## Pd3CoPtNi7 (space group Pmm2, no. 25)
r2SCAN meta-GGA results
mean density of states in a window of roughly ±0.4 eV centred on EF: 1.121 states/eV per atom
spin polarization P close to the Fermi level: -73.10 %
highest spin moment of any atom: 2.157 Bohr magnetons

## Lu3GeS2 (space group C2/c, no. 15)
DFT (PBEsol) results
mean density of states in a window of roughly ±0.4 eV centred on EF: 0.250 states/eV per atom

## Cu4Ge2SeSTe4 (space group Cm)
HSE06 hybrid DFT results
mean density of states in a window of roughly ±0.4 eV centred on EF: 0.161 states/eV per atom

## Ca8Pd6CuAg (space group Fmm2, no. 42), ε_biax = -4.5% in the (100) plane
OFR2 results
mean density of states in a window of roughly ±0.4 eV centred on EF: 0.393 states/eV per atom

## NbMoSe4 (space group P-3m1, no. 164), -3% [11-20] uniaxial strain
HSE06+D3(BJ) results
mean density of states in a window of roughly ±0.4 eV centred on EF: 0.306 states/eV per atom

## Hf2TaWCr8 (space group P-4m2)
MS-B86bl results
mean density of states in a window of roughly ±0.4 eV centred on EF: 0.830 states/eV per atom

## BaCaMnCoO5 (space group I4/mmm, no. 139), -1% [001] uniaxial strain
optPBE-vdW results
mean density of states in a window of roughly ±0.4 eV centred on EF: 0.494 states/eV per atom
spin polarization P close to the Fermi level: -32.06 %
highest spin moment of any atom: 3.023 Bohr magnetons

## Mn5Si3-type pentatitanium trisilicide
AM05 results
mean density of states in a window of roughly ±0.4 eV centred on EF: 0.692 states/eV per atom

## Hf3Nb2Se9Te (space group P3m1, no. 156)
HSE06 hybrid DFT results
mean density of states in a window of roughly ±0.4 eV centred on EF: 0.275 states/eV per atom

## MgAg2TeSe4 (space group Imma), +0.5% biaxial strain in the (010) plane
TM results
mean density of states in a window of roughly ±0.4 eV centred on EF: 0.309 states/eV per atom

## CrPtF6 (space group P-1, no. 2), ISPIN = 1
DFT (PBEsol) results
mean density of states in a window of roughly ±0.4 eV centred on EF: 0.969 states/eV per atom
energy difference ΔE relative to the ferromagnetically initialised solution: 933.0 meV per Cr atom

## MnTiSb2 (space group P-3m1, no. 164), spin-parallel state
DFT (PBEsol) results
mean density of states in a window of roughly ±0.4 eV centred on EF: 0.834 states/eV per atom
spin polarization P close to the Fermi level: -1.36 %
highest spin moment of any atom: 2.967 Bohr magnetons

## ZrPt3S4Se4 (space group P3m1), at 1 GPa
GFN1-xTB (tight binding) results
remark: doubtful: it relaxed to a cell whose proportions differ from the given one's by over 8%
mean density of states in a window of roughly ±0.4 eV centred on EF: 0.636 states/eV per atom

## Ag2B (space group Immm), at 4 GPa
DFT (PBEsol) results
mean density of states in a window of roughly ±0.4 eV centred on EF: 0.408 states/eV per atom

## bismuth monosulfide (BiS) (space group C2/m, no. 12), at 3 GPa
rev-vdW-DF2 results
mean density of states in a window of roughly ±0.4 eV centred on EF: 0.384 states/eV per atom

## rubidium cobalt trifluoride (RbCoF3) (space group P4/mmm, no. 123)
r2SCAN meta-GGA results
mean density of states in a window of roughly ±0.4 eV centred on EF: 0.714 states/eV per atom
highest spin moment of any atom: 2.736 Bohr magnetons
measured: RbCoF3 (phase not stated): ordered moment 3 μB (for Co, 4.2 K)

## V2Ir3Zn (space group P4/mmm, no. 123), same cell size and shape as V2Au3Zn
r2SCAN meta-GGA results
mean density of states in a window of roughly ±0.4 eV centred on EF: 0.944 states/eV per atom

## PbCoS2 (space group P4/nmm, no. 129), FM
GAM results
mean density of states in a window of roughly ±0.4 eV centred on EF: 0.648 states/eV per atom
spin polarization P close to the Fermi level: -20.38 %

## Y7In2Se3 (space group C2/m, no. 12)
DFT (PBEsol) results
mean density of states in a window of roughly ±0.4 eV centred on EF: 0.859 states/eV per atom

## Ta2TiWCo8 (space group P-4m2, no. 115), at 2 GPa
DFT (PBEsol) results
mean density of states in a window of roughly ±0.4 eV centred on EF: 1.450 states/eV per atom
spin polarization P close to the Fermi level: -8.25 %
highest spin moment of any atom: 0.279 Bohr magnetons

## Ti4MoGeSi2 (space group Cmcm, no. 63)
r2SCAN meta-GGA results
mean density of states in a window of roughly ±0.4 eV centred on EF: 0.649 states/eV per atom
ΔE relative to the Imm2 configuration: -54.48 meV per atom

## Fe6Al5Ge (space group Cmmm, no. 65)
DFT (PBEsol) results
mean density of states in a window of roughly ±0.4 eV centred on EF: 1.075 states/eV per atom
spin polarization P close to the Fermi level: -47.11 %
highest spin moment of any atom: 0.691 Bohr magnetons

## Sn4S2OSe3Te2 (space group Pm, no. 6)
rev-vdW-DF2 results
mean density of states in a window of roughly ±0.4 eV centred on EF: 0.307 states/eV per atom

## Al2W2O7 (space group C2/m, no. 12)
optB88-vdW results
mean density of states in a window of roughly ±0.4 eV centred on EF: 0.266 states/eV per atom

## Fe3PdNi12 (space group P4/mmm)
BEEF-vdW results
mean density of states in a window of roughly ±0.4 eV centred on EF: 0.947 states/eV per atom
spin polarization P close to the Fermi level: -59.53 %
highest spin moment of any atom: 2.858 Bohr magnetons

## Cr2ZrS4 (space group C2/m, no. 12), ISPIN = 1
r2SCAN meta-GGA results
mean density of states in a window of roughly ±0.4 eV centred on EF: 0.788 states/eV per atom
energy difference ΔE relative to the ferromagnetically initialised solution: 1223 meV per Cr atom

## LaOsAl4 (space group Pmma)
vdW-DF results
mean density of states in a window of roughly ±0.4 eV centred on EF: 0.416 states/eV per atom

## Sc4CSeS2 (space group P-1), -2.4% biaxial strain in the (001) plane
r2SCAN meta-GGA results
mean density of states in a window of roughly ±0.4 eV centred on EF: 0.302 states/eV per atom
E(ε) − E(0): 14.24 meV per atom
mean in-plane stress σ∥ (positive = tensile): -5.745 GPa

## UCo2Si2 (space group Fmmm, no. 69)
HSE06 hybrid DFT results
remark: doubtful: the run may have ended in a false, metastable or unconverged electronic or spin state
mean density of states in a window of roughly ±0.4 eV centred on EF: 0.356 states/eV per atom
highest spin moment of any atom: 1.961 Bohr magnetons

## Hf2Ta2Se7Te (space group Pm, no. 6)
DFT-LDA results
mean density of states in a window of roughly ±0.4 eV centred on EF: 0.401 states/eV per atom

## TaMoV2GeSi (space group Pm, no. 6), same cell size and shape as ZrTaV2GeSi
r2SCAN meta-GGA results
mean density of states in a window of roughly ±0.4 eV centred on EF: 0.658 states/eV per atom

## Sc2MnAgC (space group P4/mmm, no. 123)
revTPSS results
mean density of states in a window of roughly ±0.4 eV centred on EF: 0.613 states/eV per atom
highest spin moment of any atom: 2.734 Bohr magnetons